DFT results

Compound  Theory  Remark  r(W···Br) in the product (cleaved bond) [Å]  MBO of the broken W–Br bond in the product  new W–Si bond length in the product [Å]  Mayer bond order of the new W-Si bond in the product  new Si–Br bond length in the product [Å]  Mayer bond order of the new Si-Br bond in the product
gas-phase insertion pathway from WBr₅ + SiHCl to W(SiHBrCl)Br₄  ωB97X-D3(BJ)  the bond is only partly broken in the product  2.81  0.37  2.49  0.84  2.25  0.98